Computed values

| Crystal | Space group | Theory | Static relative permittivity |
|---|---|---|---|
| Ca$_2$Al$_3$InO$_8$ | Pm, no. 6 | r2SCAN | 11 |